Simulation summary

With PET-OMat-S+D3(BJ) (machine-learned potential), we obtain for ZrTiCo2Sb2 (P-4m2) a GH of 82.19 GPa, a Hill-averaged Young's modulus of 207.8 GPa, a C11 of 254.9 GPa, a C12 of 111.3 GPa, a C13 of 75.15 GPa and a C33 of 288.4 GPa.

With PBE, we obtain for stishovite (silicon dioxide) (P4_2/mnm, No. 136) a static dielectric constant of 11.5. In the lab, SiO2 (amorphous, fused silica) shows a static permittivity of 3.78.

With GFN1-xTB (tight binding), we obtain for ordered Ge0.125Si0.875 (I-42m, No. 121) (-1% biaxial strain in the (001) plane) an E(ε) − E(0) of 1.831 meV/atom and an average in-plane stress (σxx + σyy)/2 (tensile > 0) of -1.327 GPa.

With rSCAN, we obtain for In2Ga3Sb3N8 (Pm, No. 6) (remark: doubtful: the gap is so narrow that the bands may be inverted) an electron effective mass of 0.37 m₀.

With PBEsol, we obtain for dimolybdenum nitride (Mo2N) (R-3m, No. 166) (+3.38% shear strain between [0001] and [1-100]) a density of electronic states g(E) within roughly 0.2 eV on either side of the Fermi level of 0.561 states/eV per atom, a mean Fermi velocity ⟨vF⟩ of 4.141 10⁵ m/s, an E(ε) − E(0) of 4.587 meV/atom and a σ_shear of 3.773 GPa.

With PBEsol, we obtain for an isolated sheet of WCrO6 an average distance from each atom to its closest neighbor of 1.749 Å, a separation of the outermost nuclei along the surface normal of 6.258 Å, a lattice parameter along the a axis of 3.621 Å, a length of lattice vector b of 3.649 Å and a mean first-shell distance ⟨R⟩ for the Cr site of 1.557 Å.

With PBE, we obtain for Hf2ZrSiO8 (P2) (on the lattice of Hf2ZrTiO8) (remark: doubtful) a hole conductivity effective mass (directional harmonic mean) of 4.056 m₀.

With PET-MAD-S 1.6 (machine-learned potential), we obtain for ordered AlAs0.25Sb0.75 (P-4m2, No. 115) (remark: without LO-TO splitting) a highest optical phonon frequency at Γ of 349 cm⁻¹.

With HSE06@PBE, we obtain for ordered W0.75Mo0.25Se2 (P-6m2, No. 187) a calculated VBM–CBM gap of 1.34 eV.

With MACE-MPA-0 (machine-learned potential), we obtain for Sr2RuSnO6 (P4/mmm) (remark: without LO-TO splitting) a highest optical phonon frequency at Γ of 724 cm⁻¹.

Calculations on NiAgAl2 (R3m, No. 160) (-1.5% biaxial strain in the (0001) plane) with EAM (force field) (remark: doubtful: it relaxed to a cell whose proportions differ from the given one's by over 8%) yield a V/N of 15.3 Å³/atom.

With PBE+U, we obtain for BiMn2CoO6 (Cmc2_1, No. 36) a V/N of 12.7 Å³/atom.